Calculated properties

crystal & symmetry & theory & result \\
\hline
Mo$_{4}$WNb$_{3}$ & #123 & r2SCAN+SOC & electronic density of states near the Fermi level (within about 0.2 eV) 0.518 states/eV per atom \\
FeRh2Sb & I4/mmm & WC & electronic density of states near the Fermi level (within about 0.2 eV) 0.771 states/eV per atom; average band velocity magnitude at E$_{F}$ 3.105 10⁵ m/s; electron spin polarization in an energy window around E$_{F}$ -53.22 %; largest local magnetic moment (spin contribution) 2.847 μ_B \\
PtHfGe$_{2}$ & #129 & DFT (r2SCAN) & electronic density of states near the Fermi level (within about 0.2 eV) 0.493 states/eV per atom \\
nickel nitride & #187 & PBEsol+SOC & electronic density of states near the Fermi level (within about 0.2 eV) 0.906 states/eV per atom; largest local magnetic moment (spin contribution) 0.520 μ_B; maximum absolute local orbital moment 0.061 μ_B \\